unsupported (001) nanosheet comprising 8 cationic layers of orthorhombic Pca21-Hf0.5Zr0.5O2, c as the polar axis, Hf layers alternating with Zr layers, 26 Å² surface cell with 1 H⁺ bound to the negative side and 1 OH⁻ to the positive side by r2SCAN+rVV10 (remark: not checked against measurements) -> diagonal component of the surface stress tensor along the 5.04 Å cell edge (tension positive) 2.22 N/m, surface stress f_⊥ (perpendicular to the 5.04 Å cell edge, positive for tension) -0.46 N/m, magnitude of the surface stress f_xy (x along the 5.04 Å cell edge) 2.49 N/m
unsupported (010) nanosheet comprising 6 cationic layers of orthorhombic Pca21-HfO2, polar axis [001], NH3-covered surfaces (2 NH3/26 Å² each) by r2SCAN+rVV10 (remark: not checked against measurements) -> diagonal component of the surface stress tensor along the 5.04 Å cell edge (tension positive) -0.62 N/m, surface stress f_⊥ (perpendicular to the 5.04 Å cell edge, positive for tension) -1.17 N/m, magnitude of the surface stress f_xy (x along the 5.04 Å cell edge) 0.00 N/m